Formula  Space group  Functional  Result
BaMgZnO3  Cmcm  DFT-r2SCAN  E_above_hull 80 meV per atom; energy of cohesion 4.71 eV/atom; mass density 5.70 g cm⁻³
LaInS3  Pnma  DFT-r2SCAN  In quadrupolar coupling magnitude 106 MHz; maximum indium nuclear quadrupole resonance (NQR) frequency 16.7 MHz
SrTiPd2  P4/mmm  DFT-r2SCAN  real part of the dielectric function at 633 nm -7.4; imaginary permittivity ε″ at 633 nm 15
La₂NiRu  Amm2  DFT-r2SCAN  mean Bader basin volume V_Bader of La 23.6 Å^3; mean Bader basin volume V_Bader of Ni 20.3 Å^3; mean Bader basin volume V_Bader of Ru 24.8 Å^3
NaLiTl2I4  P2/m  r²SCAN+rVV10  first-neighbor distance r(Li–I) 3.08 Å; first-neighbor distance r(Na–I) 3.17 Å; first-neighbor distance r(Tl–I) 3.43 Å
NbNi₄B₂  Cmmm  DFT-r2SCAN  normalized volume derivative of the magnetic moment, (V/M)(dM/dV) 11.5; bulk modulus of elasticity 260 GPa
Sc₂Co₃Zn  P6₃/mmc  DFT-r2SCAN  spectral reflectance R(λ) at 450 nm 58 %; spectral reflectance R(λ) at 550 nm 57 %; spectral reflectance R(λ) at 633 nm 62 %; spectral reflectance R(λ) at 650 nm 61 %
Na₆VH₈  Fm3̄m  DFT-r2SCAN  total magnetic moment per atom 0.00 Bohr magnetons per atom
Y₂MnPdC  P4/mmm  DFT-r2SCAN  calculated energy gap 0.00 eV
Zr₅CrSb₂  I4/mcm  DFT-r2SCAN  DOS(EF) 0.75 per eV per atom
Ni3Rh4Ir2  C2/m  DFT-r2SCAN  mean Bader basin volume V_Bader of Ni 10.2 Å^3; mean Bader basin volume V_Bader of Rh 13.8 Å^3; mean Bader basin volume V_Bader of Ir 15.2 Å^3
Ni₃Pt  Pmm2  DFT-r2SCAN  calculated SOC-corrected band gap 0.00 eV